At the DFT-PBEsol level, LaYSc2O6 (Fm-3m) (lattice parameters set to LaYAl2O6 values) shows a conduction-band effective mass of 0.46 m_e. At the DFT (LDA) level, In7AlP6As2 (Pm) shows a conduction-band effective mass of 0.05 m_e. At the r²SCAN+rVV10 level, Hf3TiO8 (P-4m2) shows a conduction-band effective mass of 1.40 m_e. According to DFT-PBEsol, YSc2In2N5 (R3m) (+0.75% uniaxial strain along [11-20]) (remark: doubtful) has a conduction-band effective mass of 0.55 m_e. According to DFT-r2SCAN, MgZn5O6 (Cm) has a conduction-band effective mass of 0.22 m_e. According to DFT-PBEsol, CTi3O8 (P3m1) has a conduction-band effective mass of 1.18 m_e. According to optB88-vdW, ScSiGeNbO8 (I-4m2) has a conduction-band effective mass of 2.27 m_e. According to DFT-PBE, KMoS2 (P-1) (uniaxial strain ε = -1% along [100]) has a conduction-band effective mass of 0.58 m_e. At the revPBE level, Al2PAs (Ima2) shows a conduction-band effective mass of 0.31 m_e. According to DFT-PBEsol, CsLiZnF4 (P4/mmm) (under 2 GPa) has a conduction-band effective mass of 0.52 m_e. At the optB88-vdW level, ScYAl2O6 (P-3m1) shows a conduction-band effective mass of 0.43 m_e. At the DFT-PBEsol level, ScInN2 (C2/m) (-1.6% biaxial strain in the (001) plane) shows a conduction-band effective mass of 0.37 m_e. According to DFT-r2SCAN, Sn3Si2GeO12 (P2) (at 2.5 GPa) has a conduction-band effective mass of 0.40 m_e. At the WC level, InGaAl2N4 (Pm) (+2% biaxial strain in the (001) plane) shows a conduction-band effective mass of 0.19 m_e. At the MS2 level, Cs2Sn2Cl3Br3 (Pmm2) shows a conduction-band effective mass of 0.25 m_e. According to PBE+D3(BJ), Cs2NaAlCl6 (Fm-3m) (-3% biaxial strain parallel to (001), zero out-of-plane strain) has a conduction-band effective mass of 0.44 m_e. At the DFT-r2SCAN level, GeCO4 (F-43m) shows a conduction-band effective mass of 0.54 m_e. At the DFT (LDA) level, cubic indium digermanate shows a conduction-band effective mass of 0.21 m_e. At the rev-vdW-DF2 level, mercury monobromide (I4/mmm) ([110]–[001] shear strain: +3.38%) shows a conduction-band effective mass of 0.32 m_e. At the DFT (LDA) level, Zn2SeTe (P3m1) shows a conduction-band effective mass of 0.09 m_e. According to mBJ, Ga2AlAs2Sb (P3m1) has a conduction-band effective mass of 0.11 m_e. According to LAK, MgZn4Se5 (R3m) has a conduction-band effective mass of 0.17 m_e. According to DFT (LDA), InGa3S4 (P3m1) (remark: doubtful) has a conduction-band effective mass of 0.55 m_e. At the MS2 level, otavite (CdCO3) (R-3c) (+3% biaxial strain in the (0001) plane) shows a conduction-band effective mass of 0.52 m_e. According to GLLB-SC, B6N5P (R3) (-3.6% biaxial strain parallel to (0001), zero out-of-plane strain) has a conduction-band effective mass of 0.41 m_e. At the DFT (LDA) level, HfZr2O6 (P-3m1) shows a conduction-band effective mass of 0.82 m_e. At the DFT (LDA) level, Ga3Al3PAs5 (P3m1) shows a conduction-band effective mass of 0.09 m_e. At the mBJ level, Ag2TaNbO6 (R3) shows a conduction-band effective mass of 0.75 m_e. According to DFT (LDA), CaZn3O4 (I-42m) (uniaxial strain ε = +0.5% along [100]) has a conduction-band effective mass of 0.27 m_e. According to DFT-PBE, HfZrSe4 (Pmmn) (remark: doubtful: the gap is so narrow that the bands may be inverted) has a conduction-band effective mass of 0.48 m_e. According to DFT-PBE, lithium niobate-type zinc metagermanate (+1% (10-10) biaxial strain) has a conduction-band effective mass of 0.20 m_e. According to DFT-r2SCAN, TiSiC2 (P3m1) (remark: doubtful) has a conduction-band effective mass of 0.97 m_e.